Simulation summary

Crystal  System  Method  Remark  Surface binding energy of the solute relative to a substitutional site in bulk W, negative for binding, for the site inherited from the cleaved boundary [eV]
silicon at the Σ9 (221)[1-10] symmetric tilt grain boundary in bcc tungsten  areal solute density 1/0.90 nm⁻²  r²SCAN  not checked against measurements  -1.71